DFT results

isotropic Eliashberg theory in PBEsol gives Rh2IrH (space group P-3m1) an isotropic Eliashberg Tc of 0.6 K.
r²SCAN+rVV10 predicts that SnWO4 (space group C2/c) has a net spin moment of 0.00 Bohr magnetons per atom.
Experimentally, NaN3 (hexagonal, R-3m) has a density of 1.846 g/cm³ (293 K). DFT-PBEsol gives NaN3 (space group C2/m) a D_calc of 1.87 g/cm³.
a calculation of effective masses (r²SCAN on HSE06's structure, without spin-orbit coupling) gives chalcopyrite AgGaS2 (space group I-42d) an avg. mh* of 1.06 mₑ, an electron density-of-states effective mass of 0.18 mₑ, a minimum directional electron effective mass of 0.18 mₑ, a maximum directional electron effective mass of 0.20 mₑ, an energy separation to the next conduction band at the CBM of 1.63 eV and a m*_DOS,h of 1.28 mₑ.
DFT (r2SCAN) gives ZrVSb (space group P-3m1) a calculated bandgap energy of 0.00 eV.
r²SCAN, of the electrons alone, at long wavelengths gives LuOBr (space group P4/nmm) a refractive index (RI) of 1.962 and a double refraction of 0.192.
r²SCAN+D4 gives TaO2I (space group Cmcm) a D_calc of 7.31 g/cm³ and a decomposition energy (negative if stable) of -19 meV per atom.
hybrid DFT (HSE06) predicts that Ba2SrCl6 (space group P-62m) has a calculated bandgap energy of 5.66 eV.
DFT (r2SCAN) predicts that AgBi2S3Cl (space group P21/m) has a D_calc of 6.31 g/cm³, a decomposition energy (negative if stable) of 49 meV per atom and an atomization energy per atom of 2.99 eV per atom.
rev-vdW-DF2 gives Ba2Cd (space group I4/mmm) a calculated bandgap energy of 0.00 eV.
DFT-PBE gives LiPtCu (space group P3m1) a cell volume per atom of 13.8 Å^3/atom.
DFT (r2SCAN) predicts that CaNiZnSi (space group Cmcm) has a net spin moment of 0.00 Bohr magnetons per atom.
DFT-PBEsol predicts that ScAuGe (space group P63mc) (wavelength: 633, thickness: 10) has a lowest principal plasma energy of 1.22 eV, a median-to-maximum ratio of the plasma frequencies along the three principal axes of 1, an optical reflectivity at a wavelength of 633 nm of 54 %, a localized surface plasmon resonance quality factor −ε1/ε2 at 633 nm of 0.00, a L* value of 80 and a colour coordinate a* of -2.
DFT-PBE predicts that Ru2VGa (space group Cmcm) has a cell volume per atom of 13.6 Å^3/atom.
DFT (r2SCAN) gives pyrargyrite (Ag3SbS3) (space group R3c) an electron band mass of 0.45 mₑ.
DFT (r2SCAN) gives α-PbSnF4 an ω_max(Γ) without LO-TO splitting of 437 1/cm.